{"formula": "Zn/Hf(0001) (single adatom, B step, triangular microfacet)", "xc": "transition-state theory on RPBE with PBEsol's prefactor", "remark": "the same calculation in r2SCAN+rVV10 missed its lab check on barriers; the program warned about an electronic state", "k_hop,down per path (T = 25 °C) [s⁻¹]": 3500, "k_hop,down per path (T = 100 °C) [s⁻¹]": 220000, "k_hop,down per path (T = 250 °C) [s⁻¹]": 2.4e+07, "k_hop,down per path (T = 400 °C) [s⁻¹]": 3.3e+08}
{"formula": "a single Zn adatom at an A step (with a square microfacet) of Al(111)", "xc": "transition-state theory on r²SCAN+rVV10", "remark": "this method missed its lab check on barriers", "k_hop,down per path (T = 25 °C) [s⁻¹]": 4.7e+09, "k_hop,down per path (T = 100 °C) [s⁻¹]": 1.6e+10, "k_hop,down per path (T = 250 °C) [s⁻¹]": 6.2e+10}